Computed values

Q: What does DFT-r2SCAN give for V2Be2O7 in C2/c?
A: The electron mass (at 23° from the normal to the bc plane) is 5.8 m_e, the electron mass (at 7° from [10−1]) is 8.9 m_e and the electron mass (along b) is 23 m_e.

Q: What does r2SCAN+rVV10 give for Mg2GeSe4 in I-42m?
A: The electron mass (in the ab plane) is 0.59 m_e and the electron mass (along c) is 0.47 m_e.